The reaction MoOCl4 → MoOCl3* + Cl* on bare Ru(0001) (1.01 nm² cell, gas at 10 Pa) was studied in transition-state theory on rev-vdW-DF2//r2SCAN+rVV10 (remark: this method missed its lab check on sticking probabilities; a lower, reacted state exists; an upper limit; no saddle was found), where its log10 of net reaction events per site per second at 150 °C, disregarding competing reactions equals 4.2, its log10 of net reaction events per site per second at 250 °C, disregarding competing reactions equals 4.2, its log10 of net reaction events per site per second at 350 °C, disregarding competing reactions equals 4.1 and its log10 of net reaction events per site per second at 450 °C, disregarding competing reactions equals 4.1.
Within transition-state theory on HSE06-D3(BJ)//r2SCAN+rVV10, the reaction O-H* + WOCl4 → O-WOCl3* + HCl at a full inhibitor layer of aniline (bound by aniline + OH* → C6H6N* + H2O; 4.5 per nm²) on OH-terminated amorphous Al2O3 (7.2 OH nm⁻²) (1.11 nm² slab cell, gas phase at 10 Pa) (remark: not checked against measurements; from a constrained structure, not a true saddle; its electronic state is in doubt; one patch of a glass that a learned potential made; the final products' energy is unknown; the slab has a lower form; with estimated vibrations) is found to have a log10 of net reaction events per site per second at 250 °C, disregarding competing reactions of -33.1, a log10 of net reaction events per site per second at 400 °C, disregarding competing reactions of -25.9 and a log10 of net reaction events per site per second at 550 °C, disregarding competing reactions of -21.3.
The reaction Ru(PhEt)(Et-chd) → Ru(PhEt)* + Et-chd (Ru(PhEt)(Et-chd) = (1-ethyl-1,4-cyclohexadiene)(ethylbenzene)ruthenium) on OH-terminated amorphous InGaZnO4 (6.9 OH nm⁻²) (1.16 nm² slab cell, gas phase at 10 Pa) was studied in transition-state theory on rev-vdW-DF2//r2SCAN+rVV10 (remark: this method missed its lab check on sticking probabilities; a lower path may exist; crowded by its periodic images; one patch of a glass that a learned potential made; the saddle may be that of another motion; the slab has a lower form; with estimated vibrations), where its log10 of net reaction events per site per second at 150 °C, disregarding competing reactions equals -8.6, its log10 of net reaction events per site per second at 250 °C, disregarding competing reactions equals -7.2, its log10 of net reaction events per site per second at 350 °C, disregarding competing reactions equals -6.2 and its log10 of net reaction events per site per second at 450 °C, disregarding competing reactions equals -5.5.
Within transition-state theory on r2SCAN+rVV10, the reaction C2H5S* → C2H5* + S* at a full inhibitor layer of diethyl disulfide (bound by Et2S2 → 2 C2H5S*; 2.7 per nm²) on bare Cu(111) (1.48 nm² cell) (remark: this method missed its lab check on layers' densities and losses; the product can fall back, so it assumes a further step that takes 1 s; the products may lie far above their lowest places; with estimated vibrations) is found to have a log10 of net reaction events per site per second at 150 °C, disregarding competing reactions of -2.6, a log10 of net reaction events per site per second at 250 °C, disregarding competing reactions of -2.2, a log10 of net reaction events per site per second at 350 °C, disregarding competing reactions of -1.9 and a log10 of net reaction events per site per second at 450 °C, disregarding competing reactions of -1.7.
Within transition-state theory on ωB97M-V//r2SCAN+rVV10, the reaction Mo(CO)2(NO)* + H2 → MoH(CO)2(NO)* + H* (with that H on an atom that held the fragment) on amorphous SiO2 with 4.1 OH per nm², carrying the product of O-H* + Mo(MeCp)(CO)2(NO) → O-Mo(CO)2(NO)* + MeCpH (1.45 nm² slab cell, gas phase at 10 Pa) (remark: not checked against measurements; one patch of a glass that a learned potential made; the product can fall back, so it assumes a further step that takes 1 s; the slab has a lower form; with estimated vibrations) is found to have a log10 of net reaction events per site per second at 150 °C, disregarding competing reactions of -15.9, a log10 of net reaction events per site per second at 250 °C, disregarding competing reactions of -14.9, a log10 of net reaction events per site per second at 350 °C, disregarding competing reactions of -14.3 and a log10 of net reaction events per site per second at 450 °C, disregarding competing reactions of -13.8.
Within transition-state theory on r2SCAN+rVV10, the reaction MoO2Cl2 → MoO2Cl* + Cl* at a full inhibitor layer of butanethiol (bound by BuSH + OH* → C4H9S* + H2O; 5.8 per nm²) on hydroxylated (0001) surface of hexagonal La2O3 with 10.0 OH groups per nm² (1.20 nm² slab cell, gas phase at 10 Pa) (remark: not checked against measurements; from a constrained structure, not a true saddle; includes a rearrangement of the surface; other bonds change too; the product can fall back, so it assumes a further step that takes 1 s; the slab has a lower form; the surface has many forms, and lower ones may exist; with estimated vibrations) is found to have a log10 of net reaction events per site per second at 250 °C, disregarding competing reactions of -23.7, a log10 of net reaction events per site per second at 400 °C, disregarding competing reactions of -21.6 and a log10 of net reaction events per site per second at 550 °C, disregarding competing reactions of -20.3.
Within transition-state theory on r2SCAN+rVV10, the reaction Co(CO)3(NO) → Co(CO)3* + NO* on bare TiN(100) (1.16 nm² cell, gas at 10 Pa) (remark: this method missed its lab check on sticking probabilities; its electronic state is in doubt; the adsorbed molecule has a nearly broken bond; the product can fall back, so it assumes a further step that takes 1 s; the saddle may be that of another motion; with estimated vibrations) is found to have a log10 of net reaction events per site per second at 150 °C, disregarding competing reactions of -1.8, a log10 of net reaction events per site per second at 250 °C, disregarding competing reactions of 1.2, a log10 of net reaction events per site per second at 350 °C, disregarding competing reactions of 2.7 and a log10 of net reaction events per site per second at 450 °C, disregarding competing reactions of 2.6.
The reaction [C6H6N]* + HfCl4 → Cl* + [C6H6N]HfCl3 at a full inhibitor layer of aniline (bound by aniline + OH* → C6H6N* + H2O; 4.6 per nm²), less one molecule per cell, on hydroxylated monoclinic HfO2(-111), with 2.3 terminal OH and 2.3 bridging OH per nm² (1.31 nm² cell, gas at 10 Pa) was studied in transition-state theory on rev-vdW-DF2//r2SCAN+rVV10 (remark: not checked against measurements; from a constrained structure, not a true saddle; the top may be a constrained point on the way into the layer; with estimated vibrations), where its log10 of net reaction events per site per second at 150 °C, disregarding competing reactions equals -3.6, its log10 of net reaction events per site per second at 250 °C, disregarding competing reactions equals -3.2 and its log10 of net reaction events per site per second at 350 °C, disregarding competing reactions equals -2.9.
Within transition-state theory on r2SCAN+rVV10, the reaction [C2H4S2]H* + Ru(EtCp)2 → [C2H4S2]Ru(EtCp)* + EtCpH (Ru(EtCp)2 = bis(ethylcyclopentadienyl)ruthenium) at a full inhibitor layer of 1,2-ethanedithiol (bound by ethanedithiol + NH2* → C2H5S2* + NH3; 3.4 per nm²) on a-Si3N4 with 4.3 NH2/nm² and 4.3 NH/nm² (1.16 nm² slab cell, gas phase at 10 Pa) (remark: not checked against measurements; crowded by its periodic images; its edge-sharing tetrahedra may be unusually reactive; one patch of a glass that a learned potential made; the reference layer relaxed to a lower form; the slab has a lower form; with estimated vibrations) is found to have a log10 of net reaction events per site per second at 150 °C, disregarding competing reactions of -11.6, a log10 of net reaction events per site per second at 250 °C, disregarding competing reactions of -9.5 and a log10 of net reaction events per site per second at 350 °C, disregarding competing reactions of -8.1.
The reaction [C6H17N2Si]* + Mo(PhEt)2 → [C6H17N2Si]Mo(PhEt)* + PhEt (Mo(PhEt)2 = bis(ethylbenzene)molybdenum) at a full inhibitor layer of bis(dimethylamino)dimethylsilane (bound by SiMe2(NMe2)2 → SiC6H17N2* + ½ H2; 2.0 per nm²) on clean Mo(110) (1.54 nm² slab cell, gas phase at 10 Pa) was studied in transition-state theory on r2SCAN+rVV10 (remark: not checked against measurements; a structure isn't fully relaxed; an unconfirmed saddle; with estimated vibrations), where its log10 of net reaction events per site per second at 150 °C, disregarding competing reactions equals -23.7, its log10 of net reaction events per site per second at 250 °C, disregarding competing reactions equals -18.4 and its log10 of net reaction events per site per second at 350 °C, disregarding competing reactions equals -14.8.
The reaction MoCl5 → MoCl4* + Cl* at a full inhibitor layer of 3-hexyne (bound by hexyne + H* → C6H11*; 2.8 per nm²), less one molecule per cell, on wurtzite CoO(0001) with 5.7 bridging OH per nm² (a model of cobalt's native oxide) (1.40 nm² cell, gas at 10 Pa) was studied in transition-state theory on HSE06-D3(BJ)//r2SCAN+rVV10 (remark: not checked against measurements; a surface atom is drawn up, over an unknown barrier; the product can fall back, so it assumes a further step that takes 1 s; with estimated vibrations), where its log10 of net reaction events per site per second at 250 °C, disregarding competing reactions equals 4.1, its log10 of net reaction events per site per second at 400 °C, disregarding competing reactions equals 4.1 and its log10 of net reaction events per site per second at 550 °C, disregarding competing reactions equals 4.0.
Within transition-state theory on optB88-vdW//r2SCAN+rVV10, the reaction Hf(NMe2)4 → Hf(NMe2)3* + NMe2* (Hf(NMe2)4 = tetrakis(dimethylamido)hafnium) at a full inhibitor layer of ethanol (bound by EtOH → C2H5O* + ½ H2; 7.8 per nm²), less one molecule per cell, on bare cubic TaN(100), distorted (1.54 nm² cell, gas at 10 Pa) (remark: not checked against measurements; a structure isn't fully relaxed; from a constrained structure, not a true saddle; its electronic state is in doubt; the final products' energy is unknown; the ideal slab's distortion is peculiar to this cell; the inhibitors move aside, over an unknown barrier; with estimated vibrations) is found to have a log10 of net reaction events per site per second at 150 °C, disregarding competing reactions of -45.0, a log10 of net reaction events per site per second at 250 °C, disregarding competing reactions of -37.7 and a log10 of net reaction events per site per second at 350 °C, disregarding competing reactions of -32.7.